Calculated properties

Within HISS, a substitutional As impurity at the P site in GaAl₂PSb₂ (space group Cm, #8) (1-in-6 replacement) is found to have a calculated widest gap near the Fermi level of 1.715 eV and a calculated gap between filled and empty levels of 1.715 eV. A substitutional Se impurity at the Fe site in rhombohedral BFO (space group R3c, #161) (1-in-8 replacement) was studied in DFT-PBEsol (remark: doubtful: the moment doesn't fit the electron count, so bands are partly filled on this k-mesh), where its net spin moment of the cell equals 4.457 μB and its largest spin moment on one atom equals 3.518 μB.